| Crystal | Space group | Case | Method | Remark | Isotropic part of the ²⁹Si hyperfine tensor [MHz] | Anisotropic ²⁹Si hyperfine constant b (A∥ = a + 2b) [MHz] |
|---|---|---|---|---|---|---|
| beta-silicon nitride | - | hydrogen–carbon complex (H_i–C_N), charge -1, spin 1/2, on the N site with 3 Si at a mean 1.74 Å, about Cs symmetry, nucleus: Si with 4 N at 1.73 to 1.84 Å, with the most spin, mean of 2 alike | r2SCAN on HSE06 geometries | this charge is never the stable one; the isotropic part lacks core polarization | -60.1 | -20.7 |
| diamond cubic Si | Fd-3m | Se on Si's site next to a vacancy of Si, charge +1, spin 1/2, about Cs symmetry, nucleus: Si with 4 Si at 2.35 to 2.36 Å, 5.92 Å from the atom with the most spin, mean of 2 alike | HSE06 hybrid DFT | the isotropic part lacks core polarization | -11.0 | -2.00 |
| 4H-SiC | P63mc | interstitial N, 4H polytype, charge +2, spin 1/2, about Cs symmetry, nucleus: Si with 4 C at 1.84 to 1.90 Å, 2.67 Å from the atom with the most spin | DD-PBE0 on HSE06 geometries | the isotropic part lacks core polarization | -34.4 | -13.4 |
| quartz (silica) | P3_221 | silicon-site osmium, charge +1, spin 1/2, about C2 symmetry, nucleus: Si with 4 O at 1.59 to 1.67 Å, 3.15 Å from the atom with the most spin, mean of 2 alike | HSE06 hybrid DFT | the isotropic part lacks core polarization | -12.2 | -1.54 |